r2SCAN + SOC gives VFe6Rh (#123) a rhodium orbital moment m_orb for S ∥ c of 0.060 μB and a mL(Rh) with spins along the a direction of 0.060 μB. r2SCAN + SOC gives MnVSb2O8 (#65) a mL(Mn) with the spin axis along [0.02 1 0] of -0.026 μB, a mL(V) with the spin axis along [0.02 1 0] of -0.035 μB and a manganese orbital moment m_orb for S ∥ c of -0.005 μB. r2SCAN + SOC gives Sc3Mn (#63) a mL(Mn) with spins along the a direction of 0.009 μB and an orbital moment μL of Mn for b-axis magnetisation of 0.010 μB. r2SCAN + SOC predicts that Na4Sc3CrSe8 (#166) has a mL(Cr) with the spin axis along [0.50 1 −0.79] of 0.004 μB. r2SCAN + SOC gives Hf2VNi (#123) a nickel orbital moment m_orb for S ∥ c of -0.005 μB. r2SCAN + SOC predicts that MnNi2ZnN (#123) has a manganese orbital moment m_orb for S ∥ c of 0.010 μB and a mL(Mn) with spins along the a direction of 0.001 μB. r2SCAN + SOC gives Ag2Cr2GeS6 (#12) a mL(Cr) with the spin axis along [1 0 −0.13] of -0.017 μB and an orbital moment μL of Cr for b-axis magnetisation of -0.019 μB. r2SCAN + SOC predicts that MgRu2O6 (P-31m) has a ruthenium orbital moment m_orb for S ∥ c of -0.014 μB and a Ru orbital magnetic moment (spin quantization axis along [1 −1 0]) of -0.008 μB. r2SCAN + SOC predicts that MgTiI4 (#10) has a mL(Ti) with the spin axis along [1 0 −0.21] of -0.009 μB. r2SCAN + SOC predicts that CoPd4Cu (#123) has a copper orbital moment m_orb for S ∥ c of 0.001 μB and a mL(Cu) with spins along the a direction of 0.002 μB. r2SCAN + SOC gives Y2CoIn8 (#123) a mL(Co) with spins along the a direction of 0.067 μB and a cobalt orbital moment m_orb for S ∥ c of 0.057 μB. r2SCAN + SOC predicts that Pd5Pt (#65) has a mL(Pt) with spins along the a direction of 0.222 μB and an orbital moment μL of Pt for b-axis magnetisation of 0.185 μB. r2SCAN + SOC predicts that CrCoIr2 (#63) has an iridium orbital moment m_orb for S ∥ c of 0.112 μB and an orbital moment μL of Ir for b-axis magnetisation of 0.115 μB. r2SCAN + SOC predicts that MnTiO4 (#13) has an orbital moment μL of Mn for b-axis magnetisation of -0.015 μB and a manganese orbital moment m_orb for S ∥ c of -0.014 μB. r2SCAN + SOC predicts that BaIn2CrF8 (#2) has a mL(Cr) with the spin axis along [1 0.80 0.33] of -0.031 μB and a mL(Cr) with the spin axis along [−0.58 1 0.13] of -0.010 μB. r2SCAN + SOC predicts that Ti6Fe5Ir (#71) has an orbital moment μL of Ir for b-axis magnetisation of 0.028 μB. r2SCAN + SOC gives V3CrRh (#12) a mL(Cr) with the spin axis along [−0.21 0 1] of -0.003 μB and a mL(Cr) with the spin axis along [0.62 0 1] of -0.009 μB. r2SCAN + SOC predicts that La2Ni15Au2 (R-3m) has a lanthanum orbital moment m_orb for S ∥ c of -0.012 μB, a gold orbital moment m_orb for S ∥ c of 0.018 μB, a mL(La) with spins along the a direction of -0.007 μB and a mL(Au) with spins along the a direction of 0.009 μB. r2SCAN + SOC predicts that TlSr2RuO6 (#12) has a mL(Ru) with the spin axis along [−0.16 1 −0.01] of -0.027 μB and a mL(Ru) with the spin axis along [0.97 0.31 1] of -0.025 μB. r2SCAN + SOC predicts that Fe2Co5Ni (#139) has an iron orbital moment m_orb for S ∥ c of 0.051 μB and a mL(Fe) with spins along the a direction of 0.054 μB. r2SCAN + SOC predicts that La2ScNi9 (R-3m) has a scandium orbital moment m_orb for S ∥ c of -0.005 μB. r2SCAN + SOC gives NbCoRhCu (#216) a rhodium orbital moment m_orb for S ∥ c of 0.021 μB and a mL(Rh) with spins along the a direction of 0.017 μB. r2SCAN + SOC predicts that Nb3Fe5Co3Al (#156) has an aluminum orbital moment m_orb for S ∥ c of -0.002 μB and a mL(Al) with spins along the a direction of -0.004 μB. r2SCAN + SOC predicts that Mn2NiIr (I-4m2) has a nickel orbital moment m_orb for S ∥ c of -0.006 μB, an orbital moment μL of Ni for b-axis magnetisation of 0.003 μB and an orbital moment μL of Ir for b-axis magnetisation of 0.023 μB. r2SCAN + SOC gives Ti2Fe2Zn (#71) a titanium orbital moment m_orb for S ∥ c of -0.015 μB, an iron orbital moment m_orb for S ∥ c of 0.043 μB, a mL(Ti) with spins along the a direction of -0.018 μB and a mL(Fe) with spins along the a direction of 0.042 μB. r2SCAN + SOC gives NiPd6Cu2 (#69) a mL(Ni) with the spin axis along [1 −0.64 0.02] of 0.069 μB, a mL(Cu) with the spin axis along [1 −0.64 0.02] of 0.002 μB, a mL(Ni) with the spin axis along [−0.99 −0.17 1] of 0.069 μB and a mL(Cu) with the spin axis along [−0.99 −0.17 1] of 0.002 μB. r2SCAN + SOC predicts that calcite-type FeBO3 has an iron orbital moment m_orb for S ∥ c of 0.016 μB and a mL(Fe) with spins along the a direction of 0.016 μB. r2SCAN + SOC predicts that Fe2As3 (R-3c) has an iron orbital moment m_orb for S ∥ c of 0.046 μB. r2SCAN + SOC predicts that Ca2FeRhSn4 (Amm2) has an iron orbital moment m_orb for S ∥ c of 0.083 μB. r2SCAN + SOC predicts that TiFe14Ge (#65) has a titanium orbital moment m_orb for S ∥ c of -0.017 μB and an orbital moment μL of Ti for b-axis magnetisation of -0.016 μB. r2SCAN + SOC gives Fe6Pd12Cu (#148) an iron orbital moment m_orb for S ∥ c of 0.052 μB and a mL(Fe) with spins along the a direction of 0.061 μB. r2SCAN + SOC gives ZrTaCo2 (#11) an orbital moment μL of Zr for b-axis magnetisation of -0.004 μB, an orbital moment μL of Ta for b-axis magnetisation of -0.002 μB, a mL(Zr) with the spin axis along [1 0 0.17] of -0.013 μB and a mL(Ta) with the spin axis along [1 0 0.17] of -0.005 μB.